DFT results

(La, V) co-doped monoclinic HfO2 (P21/c) with 9.38% La and 9.38% V on the cation sites (stress-free, one quasi-random Hf26La3V3O64 cell) was studied in HSE06 on r²SCAN+rVV10 geometries (remark: not checked against measurements; the polar phase is strongly distorted), where its energy relative to the polar o-phase (Pca2_1) equals 0.4 meV per formula unit.

Within r2SCAN meta-GGA, the recoil ejection of O from the surface of clean Ru(0001) surface after addition of 1.3 O/nm² (kick along the outward normal to the O atom, which has 3 O-Ru bonds to the surface and is outermost, 0.76 nm² cell at 0 K) is found to have a mean O-Ru bond length between it and the substrate before the kick of 1.99 Å, a net atomic charge from Bader analysis of the O atom about to be kicked of -0.86 e and an average Bader charge on the bonded Ru neighbours prior to recoil of 0.22 e.

Within transition-state theory on RPBE//r²SCAN+rVV10, the reaction CCl4(g) → CCl3* + Cl* (dissociative adsorption; CCl3 goes to the As atom and Cl to the Ga atom) at a threefold atom at the trench's edge and the dimer atom that it bears (bare Ga and bare As) on clean GaAs(001) with the β2(2×4) reconstruction (2.55 nm² cell) (remark: r2SCAN+rVV10 missed its lab check on barriers; a carrier lies partly on the slab's underside; a spin crossing wasn't calculated; a structure isn't fully relaxed; its electronic state is in doubt; the path was followed in a higher electronic state) is found to have a log10 r (r in s⁻¹ per free site), from the gas phase at 1 Torr and 400 °C of -3.7, a log10 r (r in s⁻¹ per free site), from the gas phase at 1 Torr and 550 °C of -2.5 and a log10 r (r in s⁻¹ per free site), from the gas phase at 1 Torr and 700 °C of -1.7.

The band of the Si-N stretch of NH bonded to Mo and Si (mixed with the Mo-N stretch of NH bonded to Mo and Si; the higher in wavenumber of 2 such; one mode per cell) at the reacting site after the step N-H* + MoO2Cl2 → N-MoO2Cl* + HCl on Si(100)-(2×1) surface made up of H–Si–Si–NH2 dimers with all NH2 groups on one side of the row (1.2 nm² cell) was studied in r²SCAN+rVV10 (remark: the product may have lower forms), where its band position (harmonic approximation) equals 848 1/cm.

Within PW6B95-D3(BJ)//ωB97X-D3(BJ), the reaction WOCl4 + HN(CH3)2 → WO(N(CH3)2)Cl3 + HCl in the gas phase (remark: the same calculation in ωB97M-V missed its lab check on activation energies) is found to have a ΔH‡(298 K) relative to separated reactants on the singlet surface of 26.2 kJ mol⁻¹.

Within rev-vdW-DF2, atomic H on CH3-precovered Rh(211) (7.5 CH3/nm²) (1.07 nm² cell) (remark: this method missed its lab check on clean surfaces) is found to have an energy of formation from H2(g) of -0.36 eV and an E_ads − E_ads(clean surface), positive if weaker of 0.20 eV.

C on N's site near the interface of Al2O3 on GaN(0001) (6.1 Å into the GaN from interface 2, the N face, (000-1), of GaN against Al2O3) was studied in r2SCAN meta-GGA (remark: one site in one model; one charge is only metastable; the same calculation in HSE06 missed its lab check), where its defect transition level (+1/0) above EV of GaN equals -0.17 eV.

H interstitial in amorphous In-Sn-O (In:Sn = 5:1) (155-atom sample no. 3) was studied in DD-PBE0 (remark: a learned potential made the glass; the activation energy is too high, to judge by measurements on In-Ga-Zn oxides), where its long-range migration barrier from the lowest-energy site, charge state +1 equals 1.43 eV.

an Ga3-coordinated S that takes the place of an N dangling-bond atom near the interface of SiO2 deposited on polar-face GaN (1.1 Å into the GaN from interface 2, the N face, (000-1), of GaN against SiO2) was studied in r2SCAN meta-GGA (remark: one site in one model; a metastable level in HSE06; the defect moves or rebonds away from this site; the same calculation in HSE06 missed its lab check), where its defect transition level (+2/+1) above EV of GaN equals 0.71 eV.

the gallium silicate model compound SiF3-OGa(OH)2(H2O) undergoing Si–O cleavage by HF in aqueous medium (3 further explicit waters, etchant at 1 mol/L, an alternative to the lowest path found, associative path) was studied in PBE0-D3(BJ)/SMD//B3LYP-D4 (remark: this method missed its lab check; the metal has fewer neighbors than in many solids, so may react far more easily than its film; the metal may hold too few waters; forms with a further bridge, which can be much lower, were left out), where its ΔG‡(25 °C, largest rise from reactants or any earlier minimum) equals 39.3 kJ mol⁻¹.

H atom transfer from adsorbed CH3C(CH2)CH3 to the Si-terminated Mo5Si3(110) surface, leaving CH3C(CH)CH3* was studied in optB88-vdW//rev-vdW-DF2 (remark: the same calculation in rev-vdW-DF2 missed its lab check), where its energy barrier for the surface reaction from the adsorbed initial state equals 0.83 eV and its energy of the activated complex relative to the reactant in the gas phase equals -0.54 eV.

A surface Ti atom (bonded to 5 N and H; 0.1 Å below the adsorbate-free surface's top heavy atom; one of 3 alike) beside the adsorbed product of the step SiH3(NSi2H6) → SiH3* + NSi2H6* on clean TiN(100) (coverage 0.86 per nm²) was studied in r²SCAN on r²SCAN+rVV10 geometries (remark: the program warned about the relaxation's electronic state; the product may have lower forms), where its ground-state partial charge on Ti from Bader analysis equals 1.80 e, its q_Bader(Ti) with the core hole (hole charge included) equals 1.43 e and its range (max − min) of Ti 2p3/2 shifts over like atoms in the initial-state approximation equals 0.08 eV.